| formula | symmetry | case | theory | remark | result |
|---|---|---|---|---|---|
| La₅CSe₄ | No. 79 | - | r2SCAN+SOC | - | density of states within about 0.4 eV of the Fermi level 0.459 states/eV per atom |
| Hf₂FeIn | No. 123 | (110)-oriented surface, 8.6 Å film | HISS | doubtful: it includes the strain energy of another functional's geometry | surface energy 1.83 J/m² |
| MgCd3Se4 | P3m1 | neutral Cd vacancy (site 2 of 3), 32-atom cell | r2SCAN | - | mean outward shift of the defect site's first shell of neighbours -0.084 Å; largest shift of a host atom 0.131 Å |
| Ca₄GeTe₄S | No. 79 | - | r2SCAN | - | hole mass (harmonic mean over directions) 0.678 m_e; median energy of the optical transitions 4.539 eV; energy of mixing from Ca4GeS5 and Ca4GeTe5 in the I4 structure 24.34 meV/atom |
| MgYSn2 | I4/mmm | neutral Mg vacancy, 36-atom cell, from the pure elements | r2SCAN | doubtful | formation energy 0.28 eV |
| In₇GaP₈ | No. 8 | S_P defect (site 5 of 8), 1 in 16 | r2SCAN | - | lattice constant a 27.12 Å; lattice constant b 4.150 Å; lattice constant c 7.210 Å; mean distance from the doped site to its 4 nearest neighbours 2.620 Å; change in volume per atom 0.919 % |
| LaIr₄B₄ | No. 86 | neutral V_B defect, 36-atom cell | PBEsol | doubtful: the cell isn't fully relaxed | density of states within about 0.4 eV of the Fermi level 0.369 states/eV per atom |
| Cs4PtO4 | I4/m | (001) surface, 8.8 Å film | r2SCAN | - | mean distance to the nearest neighbour 2.275 Å; distance between the film's outermost nuclei 6.117 Å; shortest distance between two atoms 1.943 Å |
| La3Rh2PtSn3 | P-62m | (10-10) surface, 6.5 Å film | r2SCAN | - | work function 2.47 eV |
| Ag₂CdSiS₄ | No. 121 | (100)-oriented surface, 13.8 Å film | HSE06 | - | surface energy 0.65 J/m² |
| SrMo31 | Fm-3m | - | LDA | - | density of states within about 0.4 eV of the Fermi level 0.639 states/eV per atom |
| YZnRhGe2 | I-4m2 | (100) surface, 8.0 Å film | r2SCAN | - | calculated band gap 0.00 eV |
| SnClI | No. 62 | neutral V_Sn defect, 24-atom cell | HSE06@PBE | doubtful | calculated widest gap near the Fermi level 1.682 eV |
| K₄NaAt₅ | No. 166 | (11-20)-oriented surface, 10.0 Å film | HSE06 | - | mean distance to the nearest neighbour 3.451 Å; distance between the film's outermost nuclei 7.960 Å; shortest distance between two atoms 3.162 Å |
| BaMg₃Ga₂ | No. 12 | (110)-oriented surface, 8.8 Å film | r2SCAN | - | density of states within about 0.2 eV of the Fermi level 0.602 states/eV per atom |
| Ba2IrO6 | P63mc | Rh substituting for Ir, 1 in 4 | HSE12 | doubtful: the cell isn't fully relaxed | density of states within about 0.4 eV of the Fermi level 0.186 states/eV per atom; spin polarisation near the Fermi level -99.56 %; net spin moment of the cell 2 μB; largest spin moment on one atom 1.269 μB |
| anticotunnite dilithium oxide | - | Cd_Li defect (3-fold site), 1 in 32 | vdW-DF-cx | doubtful: it includes the strain energy of another functional's geometry | substitution energy 4.39 eV |
| Ca4H6BrCl | C2/m | - | PBEsol | - | bulk modulus 47 GPa |
| CdAs₂ (cadmium diarsenide) | No. 33 | (110)-oriented surface, 9.9 Å film | mBEEF | - | ionization potential 4.93 eV |
| La2SnO5 | Pbam | - | SCAN+rVV10 | - | formation energy -3.14 eV per atom |
| Pd₉Sn₂Bi | No. 123 | Zn_Sn defect, 1 in 4 | HSE06 | doubtful: the average over energy may be far from the value at the Fermi level itself, and can even change the other way | density of states within about 0.4 eV of the Fermi level 0.238 states/eV per atom |
| Te₂As₂S | No. 166 | - | r2SCAN+rVV10 | doubtful | hole mass (harmonic mean over directions) 0.287 m_e |
| Hf3S4Se2 | P31m | sheet, 4 layers | HSEsol | - | calculated band gap 1.49 eV |
| SnBiSe₃ | No. 11 | (010)-oriented surface, 8.1 Å film | r2SCAN | - | surface energy 0.21 J/m² |
| NbMoCo₄ | No. 164 | (10-10)-oriented surface, 4.0 Å film | LDA+SOC | doubtful: it includes the strain energy of another functional's geometry | surface energy 3.14 J/m² |
| BaSrNiF₆ | No. 156 | - | HSE06 | doubtful: the cell and its end members may not have kept one structure | energy of mixing from Ba2NiF6 and Sr2NiF6 in the P-3m1 structure 13.31 meV/atom |
| Ga₅AlN₄P₂ | No. 143 | neutral V_N defect (next to 1 Al and 3 Ga), 36-atom cell | r2SCAN | - | calculated widest gap near the Fermi level 0.597 eV; calculated gap between filled and empty levels 0.000 eV |
| TaMnCoGa | F-43m | Fe substituting for Co, 1 in 8 | GAM | doubtful: it includes the strain energy of another functional's geometry | substitution energy 0.42 eV |
| FeSeS | No. 198 | - | r2SCAN | - | volume 14.5 Å³ per atom |
| eta-Ti₄Ni₂O | - | Sn_Ti defect (16-fold site), 1 in 16 | r2SCAN | - | density of states within about 0.4 eV of the Fermi level 0.745 states/eV per atom; spin polarisation near the Fermi level 11.29 %; net spin moment of the cell 9.143 μB; largest spin moment on one atom 0.430 μB |
| NaCl-type scandium monosulphide | - | La_Sc defect, 1 in 16 | LDA | - | density of states within about 0.4 eV of the Fermi level 0.576 states/eV per atom |
| Cr2C | R-3m | - | WC | - | density of states within about 0.2 eV of the Fermi level 0.822 states/eV per atom; mean Fermi velocity 3.248 10⁵ m/s |